Simulation summary

YbPtGe (space group Pnma), (010) surface, 4.4 Å film
functional: r2SCAN meta-GGA
vacuum work function: 3.40 eV

ScTiCu₄Al₂ (space group I4₁/amd), (110) surface plane, 10.7 Å thick film
functional: DFT-LDA
DOS within ~0.2 eV of EF: 0.551 states/eV per atom

Hf₂Ru (space group I4/mmm)
functional: DFT (PBEsol)
DOS within ~0.4 eV of EF: 0.963 states/eV per atom

Zr₃Pt₂PdZn₃ (space group P6̄2m), (101̄0) surface plane, 18.6 Å thick film
functional: HSE06 hybrid DFT
DOS within ~0.2 eV of EF: 0.500 states/eV per atom

In₅SnSb₂AsTe (space group P1)
functional: HSE06 hybrid DFT
remark: doubtful: it includes the strain energy of another functional's geometry
In₅SnSb₃Te–In₅SnAs₃Te mixing energy (P1 endmembers as reference): 3.262 meV/atom

Ti₂Al (space group P6̄2m), (101̄0) surface plane, 13.0 Å thick film
functional: DFT-LDA
DOS within ~0.2 eV of EF: 0.847 states/eV per atom

V12SnGe3 (space group Pmmm)
functional: OFR2
DOS within ~0.4 eV of EF: 1.215 states/eV per atom

MgHfZr₆ (space group P4/mmm), Mn substituting for Zr (next to 4 Hf and 8 Zr), on 1 of 24 sublattice sites
functional: r2SCAN meta-GGA
lattice constant a: 4.489 Å
lattice parameter c: 8.985 Å
average distance from the dopant site to its 12 nearest neighbors: 3.123 Å
volumetric strain based on volume per atom: -1.132 %

Gd₃YO₆ (space group R3̄), Lu substituting for Y (site 2 of 2), on 1 of 4 sublattice sites
functional: HSE06 hybrid DFT
remark: doubtful: it includes the strain energy of another functional's geometry
substitutional energy: 0.10 eV

SrRhGa₆ (space group P4/mmm), neutral Sr vacancy defect, 32-site supercell, all Δμ = 0 relative to the elemental phases
functional: MACE-MPA-0 (machine-learned potential)
formation energy E_f: 2.69 eV

ordered Ga₀.₅Al₀.₅Se₀.₅S₀.₅ (space group P3̄m1), sheet, layer number N = 1
functional: r2SCAN+D3(BJ)
remark: doubtful
electron affinity χ: 3.39 eV

Nb₂Pd (space group I4/mcm), (101) surface plane, 7.9 Å thick film
functional: DFT (PBEsol)
vacuum work function: 4.27 eV

YMnNiGe₂ (space group I4̄m2), (100) surface plane, 4.0 Å thick film
functional: r2SCAN meta-GGA
average distance from each atom to its closest neighbor: 2.510 Å
extent of the slab's atomic coordinates along the surface normal: 3.455 Å
shortest interatomic contact: 2.332 Å

ordered Sn₀.₅Ge₀.₅S₀.₂₅Se₁.₇₅ (space group P3m1), neutral Se vacancy defect (site 6 of 7), 36 atoms/cell
functional: r2SCAN+D3(BJ)
average displacement of first-nearest-neighbor atoms away from the defect site: 0.027 Å
max. displacement of host atoms: 0.569 Å

Fe₂CoSnN (space group P4/mmm)
functional: HSE06 hybrid DFT
DOS within ~0.4 eV of EF: 0.212 states/eV per atom
spin polarization around the Fermi energy: -13.11 %
maximum site-projected spin moment: 2.654 μB

cubic calcium zirconium hexafluoride (space group Fm3̄m), (001) surface plane, 4.3 Å thick film
functional: HSE06 hybrid DFT
average distance from each atom to its closest neighbor: 2.037 Å
extent of the slab's atomic coordinates along the surface normal: 3.883 Å
shortest interatomic contact: 1.942 Å

TiAl4 (space group I4/m)
functional: WC
DOS within ~0.4 eV of EF: 0.633 states/eV per atom

CaNi₂P₄ (space group Fddd), (100) surface plane, 6.4 Å thick film
functional: HSE06 hybrid DFT
remark: doubtful: it includes the strain energy of another functional's geometry
E_surf: 0.89 J m⁻²

YSc₄InN₆ (space group P3̄m1), neutral H interstitial defect, 36-site supercell, all Δμ = 0 relative to the elemental phases
functional: r2SCAN meta-GGA
formation energy E_f: 0.94 eV

ordered In₀.₇₅Al₀.₂₅Sb₀.₃₇₅P₀.₃₇₅As₀.₂₅ (space group Cm)
functional: PET-OMAD-S+D3(BJ) (machine-learned potential)
polycrystalline longitudinal sound velocity: 4.140 km s⁻¹
isotropic aggregate VS: 2.118 km s⁻¹
elastic-constant Debye temperature TD: 235.4 K

Mg₃Au₂In (space group Pmc2₁), (110) surface plane, 4.0 Å thick film
functional: HSE06 hybrid DFT
remark: doubtful: it includes the strain energy of another functional's geometry
E_surf: 0.82 J m⁻²

indium tribromide (InBr₃) (space group C2/m), sheet, layer number N = 1
functional: BEEF-vdW
calculated band-gap energy: 2.74 eV

V₃Cr₄ (space group R3̄), Sn substituting for vanadium, on 1 of 12 sublattice sites
functional: r2SCAN meta-GGA
DOS within ~0.4 eV of EF: 0.886 states/eV per atom

Fr2VBr6 (space group Fm-3m), Fe substituting for V, 1 in 4
functional: r2SCAN meta-GGA
spin polarization around the Fermi energy: 70.10 %
total spin magnetic moment of the cell: 7 μB
maximum site-projected spin moment: 3.870 μB